First-principles data

With r2SCAN, we obtain for Mo at the Σ9 (114)[1-10] symmetric tilt boundary in face-centred cubic Rh (GB solute coverage = 0.82 atoms nm⁻²) (remark: this method missed its lab check) a segregation energy from its most stable site in bulk Rh (negative if bound) (most stable site) of -0.22 eV.